[optB88-vdW//r2SCAN+rVV10] bare Mo(110) surface, HfCl4 adsorbed on a full inhibitor layer of 3-hexyne (bound by hexyne → C6H9* + ½ H2; 3.3 per nm²), cell footprint 1.54 nm² (remark: not checked against measurements): adsorption energy of the intact molecule, negative when bound = -0.61 eV